{"compound": "Ba₂GeO₄", "space_group": "#14", "method": "r2SCAN meta-GGA", "mean atomic volume [Å³/atom]": 17.0}
{"compound": "Ga₂B₂P₃Sb", "space_group": "#160", "system": "+1.5% (0001) biaxial strain", "method": "r2SCAN meta-GGA", "mean atomic volume [Å³/atom]": 18.0}
{"compound": "PdCo₂Si₂", "space_group": "#127", "system": "-1.2% (100) biaxial strain", "method": "DFT (PBEsol)", "mean atomic volume [Å³/atom]": 11.3}
{"compound": "Cs2SnCl3Br", "space_group": "I4mm", "method": "DFT (PBEsol)", "mean atomic volume [Å³/atom]": 37.7}
{"compound": "TlFe₅", "space_group": "#123", "method": "DFT (PBEsol)", "mean atomic volume [Å³/atom]": 12.8}
{"compound": "GaRu₂Mn", "space_group": "#166", "method": "HSE06 hybrid DFT", "mean atomic volume [Å³/atom]": 13.4}
{"compound": "Ru₂TaZrBa₄O₁₂", "space_group": "#166", "system": "-0.5% (0001) biaxial strain", "method": "DFT (PBEsol)", "mean atomic volume [Å³/atom]": 13.9}
{"compound": "CuGa2Te4", "space_group": "C2", "method": "r2SCAN meta-GGA", "mean atomic volume [Å³/atom]": 29.3}